Simulation summary

At the DFT-PBE level, LiSr in Pm-3m shows an average DOS within approximately ±0.2 eV of the Fermi level of 0.999 states/eV per atom and a mean Fermi velocity ⟨vF⟩ of 5.052 10⁵ m/s.